Calculated properties

an adlayer of MeCp on Sc/Si-terminated ScSi(010) (axes c < a < b), 1.16 nm² cell by rev-vdW-DF2 -> work function (0.9 per nm²) 3.07 eV, mean Bader charge per adsorbate (0.9 per nm²) -0.76 e, work function (1.7 per nm²) 3.20 eV, mean Bader charge per adsorbate (1.7 per nm²) -0.75 e, work function (2.6 per nm²) 3.27 eV, mean Bader charge per adsorbate (2.6 per nm²) -0.75 e
Mo (Im-3m, #229), free-standing (110) slab, 0.67 nm thick,, 3 layers of atoms, upper face decorated with ordered fluorine adatoms at an areal density of 7.1 nm⁻² by RPBE on rescaled r2SCAN geometries (remark: this method missed its lab check on elements' work functions) -> work function (mean of the top and bottom faces) 4.79 eV
Ti on Nb(100) in pseudomorphic registry, 3 ML thick by r2SCAN+rVV10 -> work function 3.40 eV, shortest distance from the first layer to substrate Nb 2.84 Å, magnitude of the top layer's Hirshfeld spin moment per atom 0.44 μB, top layer's d-band centre relative to the Fermi level 1.06 eV
SiCl adlayer on the Ni/Si-terminated NiSi(111) surface, 1.16 nm² of surface per periodic cell by rev-vdW-DF2 (remark: at best metastable in rev-vdW-DF2) -> work function (10.4 per nm²) 5.56 eV, mean Bader charge per adsorbate (10.4 per nm²) 0.05 e
F-adsorbed Al(100) (θ = 9.4 F/nm², initially adsorbate-free surface), simulation cell with a 1.27 nm² cross-section parallel to the surface by rev-vdW-DF2//r2SCAN+rVV10 (remark: a rebuilt layer, which a real surface needn't reach; r2SCAN+rVV10 missed its lab check on level shifts) -> work function 5.67 eV, change in work function from the unmodified surface 1.23 eV
OH adlayer on the Al/Ni-terminated NiAl(110) surface, 0.94 nm² of surface per periodic cell by rev-vdW-DF2 (remark: the surface itself rearranges; lies above a mixture of thinner and denser layers in rev-vdW-DF2) -> work function (10.7 per nm²) 2.64 eV, mean Bader charge per adsorbate (10.7 per nm²) -0.86 e
pseudomorphic Au film on the bare W-terminated WC(0001) surface, 3 ML thick by r2SCAN+rVV10 -> work function 5.13 eV, shortest distance from the first layer to substrate W 2.79 Å, Bader charge per atom of the first layer -0.33 e, magnitude of the top layer's Hirshfeld spin moment per atom 0.00 μB, top layer's d-band centre relative to the Fermi level -3.66 eV
Mo overlayer of adatoms on Si-terminated Mo3Si(110), 1.35 nm² of surface per periodic cell by rev-vdW-DF2 (remark: lies above a mixture of thinner and denser layers in rev-vdW-DF2) -> work function (10.3 per nm²) 4.13 eV, mean Bader charge per adsorbate (10.3 per nm²) 0.06 e, work function (11.8 per nm²) 4.40 eV, mean Bader charge per adsorbate (11.8 per nm²) 0.05 e, work function (13.3 per nm²) 4.52 eV, mean Bader charge per adsorbate (13.3 per nm²) 0.04 e
RhSi (Pnma, #62), isolated [010] nanowire with a diameter of 0.58 nm, made, 6 atoms per unit cell, composition Rh3Si3 by r2SCAN (remark: this method missed its lab check on elements' work functions) -> work function 4.27 eV
CH3 adlayer on the Pt(111) surface, 1.29 nm² of surface per periodic cell by rev-vdW-DF2 (remark: at best metastable in rev-vdW-DF2; a forced packing, past saturation) -> work function (11.7 per nm²) 4.57 eV, mean Bader charge per adsorbate (11.7 per nm²) -0.06 e
TiAl (P4/mmm), free-standing 0.76 nm diameter [110] nanowire, indices of the four-atom cell, 8 atoms per repeat, as Al4Ti4 by RPBE on rescaled r2SCAN geometries (remark: this method missed its lab check on elements' work functions) -> work function 3.96 eV
Al3Sc (Pm-3m), free-standing 0.72 nm thick (110) film, 5 atomic layers, both faces Al-terminated, with 4.2 O atoms/nm² adsorbed in an ordered layer on the top face by PBEsol on rescaled r2SCAN geometries (remark: this method missed its lab check on elements' work functions) -> work function (mean of the top and bottom faces) 4.06 eV
NO adlayer on the Al/Co-terminated CoAl(110) surface, 0.91 nm² of surface per periodic cell by rev-vdW-DF2 (remark: lies above a mixture of thinner and denser layers in rev-vdW-DF2) -> work function (11.0 per nm²) 5.56 eV, mean Bader charge per adsorbate (11.0 per nm²) -0.58 e, work function (16.5 per nm²) 6.42 eV, mean Bader charge per adsorbate (16.5 per nm²) -0.62 e
C5H5 adsorbed on Cu(111), 0.9 nm² of surface per periodic cell by rev-vdW-DF2 -> work function (1.1 per nm²) 4.28 eV, mean Bader charge per adsorbate (1.1 per nm²) -0.28 e, work function (2.2 per nm²) 4.02 eV, mean Bader charge per adsorbate (2.2 per nm²) -0.35 e, work function (3.3 per nm²) 4.13 eV, mean Bader charge per adsorbate (3.3 per nm²) -0.37 e
NH2 adlayer on the Ir(211) surface, 1.09 nm² of surface per periodic cell by rev-vdW-DF2 -> work function (7.3 per nm²) 2.50 eV, mean Bader charge per adsorbate (7.3 per nm²) -0.30 e, work function (9.1 per nm²) 3.12 eV, mean Bader charge per adsorbate (9.1 per nm²) -0.29 e, work function (11.0 per nm²) 3.21 eV, mean Bader charge per adsorbate (11.0 per nm²) -0.29 e
TiN (Fm-3m, #225), free-standing (100) slab, 0.21 nm thick,, number of atomic layers N = 1 by r2SCAN (remark: this method missed its lab check on elements' work functions; magnetic here, unlike the bulk, perhaps spuriously) -> work function 4.16 eV
CoSi2 (Fm-3m), free-standing 0.75 nm thick (110) film, 4 atomic layers, with 5 O atoms/nm² adsorbed in an ordered layer on the top face by RPBE on rescaled r2SCAN geometries (remark: this method missed its lab check on elements' work functions) -> work function (mean of the top and bottom faces) 5.05 eV
Nb on Al(111) in pseudomorphic registry, 1 ML film by r2SCAN+rVV10 -> work function 5.55 eV, shortest distance from the first layer to substrate Al 2.81 Å, magnitude of the top layer's Hirshfeld spin moment per atom 0.00 μB, top layer's d-band centre relative to the Fermi level 0.77 eV
Ag on W(100) in pseudomorphic registry, 3 ML thick by r2SCAN+rVV10 (remark: the slab's magnetism may be an artefact) -> work function 4.17 eV, shortest distance from the first layer to substrate W 2.86 Å, Bader charge per atom of the first layer -0.26 e, magnitude of the top layer's Hirshfeld spin moment per atom 0.00 μB, top layer's d-band centre relative to the Fermi level -4.15 eV
MoP (P-6m2, #187), free-standing (0001) slab, 0.48 nm thick,, 3-layer slab, Mo-terminated on both sides by r2SCAN (remark: this method missed its lab check on elements' work functions) -> work function 4.40 eV
Rh (Fm-3m), free-standing 1.21 nm thick (110) film, 9 atomic layers, with 9.8 O atoms/nm² adsorbed in an ordered layer on the top face by RPBE on rescaled r2SCAN geometries (remark: this method missed its lab check on elements' work functions) -> work function (mean of the top and bottom faces) 5.73 eV
Ru (P63/mmc), free-standing 0.64 nm thick (0001) film, 3 atomic layers, with 7.9 Cl atoms/nm² adsorbed in an ordered layer on the top face by r2SCAN (remark: this method missed its lab check on elements' work functions) -> work function (mean of the top and bottom faces) 5.20 eV
an adlayer of CO on Al-terminated θ-CuAl2(001), 1.46 nm² cell by rev-vdW-DF2 -> work function (0.7 per nm²) 4.15 eV, mean Bader charge per adsorbate (0.7 per nm²) -2.55 e
Pt on Au(111) in pseudomorphic registry, 1 ML film by r2SCAN+rVV10 -> work function 5.87 eV, shortest distance from the first layer to substrate Au 2.82 Å, Bader charge per atom of the first layer -0.08 e, magnitude of the top layer's Hirshfeld spin moment per atom 0.00 μB, top layer's d-band centre relative to the Fermi level -1.82 eV